First-principles data

| Crystal | System | Method | Remark | Change in the site-averaged binding-energy spacing ΔE_B(O 1s − In 3d) on going from crystalline In2O3 to the sample [eV] | Average O 1s − Ga 2p core-level binding energy difference minus that of crystalline β-Ga2O3 [eV] | Change in the site-averaged binding-energy spacing ΔE_B(O 1s − Zn 2p) on going from crystalline ZnO to the sample [eV] |
|---|---|---|---|---|---|---|
| amorphous InGaZnO4 | defect-free, quenched sample 2 | HSE06 ΔSCF on r2SCAN geometries | such values missed their lab check; a learned potential made the glass | -0.02 | -0.46 | -0.49 |